Computed values

Calculations on Zn4Al (Cmmm) with DFT-PBEsol yield a calculated band gap of 0.0 eV.
With r2SCAN+SOC, we obtain for rhombohedral CdPbF<sub>6</sub> (R-3) a volume of 16 Å³/atom.
Calculations on rhombohedral Cd<sub>7</sub>S<sub>4</sub>Se<sub>3</sub> (R3m) with r2SCAN+D4 yield a hole mass (harmonic mean over directions) of 0.395 m_e.
With SevenNet-0 (machine-learned potential), we obtain for monoclinic Ba<sub>2</sub>La<sub>2</sub>O<sub>2</sub>Se<sub>3</sub> (C2/m) an energy of formation of -2.5 eV/atom.
With DFT-PBEsol, we obtain for monoclinic GaAl<sub>3</sub>As<sub>2</sub>PSb (Pm) a longitudinal speed of sound in a polycrystal of 5.452 km/s, a transverse speed of sound in a polycrystal of 3.084 km/s and an elastic Debye temperature of 355.6 K.
Calculations on trigonal ordered KSe<sub>0.75</sub>S<sub>0.25</sub> (P3m1) with hybrid DFT (HSE06) (remark: without LO-TO splitting) yield a top optical phonon of 373 cm-1.
Calculations on monoclinic KYSeS (C2/m) with r2SCAN+D3(BJ) (remark: doubtful: it includes the strain energy of another functional's geometry) yield an energy of mixing from KYS2 and KYSe2 in the P-3m1 structure of 5.979 meV/atom.
Calculations on Na₂AgTlBr₆ (R3) with DFT-PBEsol yield a mean electron mass of 0.38 m_e.
Calculations on Sr2Ru4Ge2AsP (Amm2) (+2% biaxial strain in the (100) plane) with DFT (r2SCAN) (remark: doubtful) yield a density of states within about 0.2 eV of the Fermi level of 0.433 states/eV per atom.
With DFT (r2SCAN), we obtain for IrPtRu₂Ni₄Si₄ (I4mm) a lattice constant a of 4.942 Å, a lattice constant c of 12.07 Å, a mean distance from Pt to its 13 nearest neighbours of 2.753 Å and a mean distance from Ir to its 13 nearest neighbours of 2.746 Å.
With r2SCAN+D3(BJ), we obtain for tetragonal RbNa<sub>2</sub>TaSe<sub>4</sub> (I-42m) a static permittivity of 8.
Calculations on cubic Sr<sub>2</sub>RuTlO<sub>6</sub> (Fm-3m) with HSE12s (remark: not the ground state) yield a mean electron mass of 0.25 m_e.
With DFT (LDA), we obtain for monoclinic Cs<sub>2</sub>SnCl<sub>4</sub>Br<sub>2</sub> (C2/m) (remark: doubtful: it includes the strain energy of another functional's geometry) an energy of formation of -1.6 eV/atom.
With hybrid DFT (HSE06), we obtain for tetragonal PdNiGe (P4/nmm) (+1.5% biaxial strain in the (110) plane) a density of states within about 0.2 eV of the Fermi level of 0.137 states/eV per atom, an energy relative to the unstrained cell of 6.080 meV/atom and a mean in-plane stress, positive in tension of 4.721 GPa.
Calculations on orthorhombic Zr<sub>6</sub>Cr<sub>3</sub>Ir<sub>2</sub>Pt (Cmmm) with TM yield a density of states within about 0.4 eV of the Fermi level of 0.726 states/eV per atom, a spin polarisation near the Fermi level of -48.24 % and a largest spin moment on one atom of 1.429 μB.
Calculations on trigonal SnCd<sub>5</sub>Se<sub>5</sub>Te (P3m1) with PET-OMat-S (machine-learned potential) yield an energy of formation of -0.4 eV/atom.
Calculations on monoclinic Zr<sub>2</sub>PbGeS<sub>6</sub>Se<sub>2</sub> (Cm) with HSE06+D3(BJ) yield a calculated band gap of 0.9 eV.
With HSE12, we obtain for orthorhombic Li<sub>5</sub>AgCu<sub>4</sub> (Cmmm) (-1.5% uniaxial strain along [100]) a calculated band gap of 0.0 eV.
Calculations on monoclinic K<sub>3</sub>BAsP (Cc) with DFT (r2SCAN) yield a volume of 30 Å³/atom.
Calculations on orthorhombic TaCoIrAl (Pmmm) (on the lattice of TaRuIrAl) with DFT (r2SCAN) (remark: without LO-TO splitting) yield a top optical phonon of 317 cm-1.
Calculations on orthorhombic NbMo<sub>5</sub>PtCu (Pmm2) with hybrid DFT (HSE06) yield a calculated band gap of 0.0 eV.
With DFT-PBEsol, we obtain for orthorhombic Fe<sub>6</sub>Sn<sub>3</sub>Si<sub>2</sub>Ge (Immm) a volume of 13 Å³/atom.
Calculations on orthorhombic MgZnHg<sub>2</sub>SeTe<sub>3</sub> (Pmm2) with DFT (r2SCAN) (remark: without LO-TO splitting) yield a top optical phonon of 254 cm-1.
With HSE03, we obtain for trigonal HfMoSi<sub>2</sub>C<sub>4</sub> (P3m1) a lowest optical phonon at the zone centre (negative if imaginary) of 40.25 cm⁻¹.
With DFT-PBEsol, we obtain for tetragonal SrCa<sub>2</sub>NP (P4/mmm) a volume of 22 Å³/atom.
With hybrid DFT (HSE06), we obtain for tetragonal Na<sub>2</sub>AsH (I4mm) a calculated smallest direct gap of 1.740 eV.
With DFT-PBEsol, we obtain for cubic Cu<sub>2</sub>In (Fd-3m) a phonon-limited resistivity at 300 K of 7 μΩ cm.
Calculations on monoclinic CsK<sub>3</sub>Au<sub>2</sub>Bi<sub>2</sub> (Pm) with MACE-MPA-0 (machine-learned potential) (remark: doubtful: it relaxed to a cell whose proportions differ from the given one's by over 8%; without LO-TO splitting) yield a top optical phonon of 145 cm-1.
With DFT-PBEsol, we obtain for trigonal Ga<sub>3</sub>AlN<sub>3</sub>As (P3m1) (+3.6% shear strain between [1-100] and [11-20]) (remark: doubtful) an energy relative to the unstrained cell of 4.519 meV/atom.
Calculations on orthorhombic SiO<sub>2</sub> (Pnma) with GW (G0W0@PBEsol) yield a calculated band gap of 8.3 eV. Measurements on SiO2 (quartz, P3121) find a band gap of 9.0 eV (approximate).
With DFT-PBEsol, we obtain for Sn3N4 (R-3m) a lowest optical phonon at the zone centre (negative if imaginary) of -79.54 cm⁻¹.
With hybrid DFT (HSE06), we obtain for tetragonal BaPtAl<sub>3</sub> (I4mm) (on the lattice of BaPtSi3) a lowest optical phonon at the zone centre (negative if imaginary) of 84.58 cm⁻¹.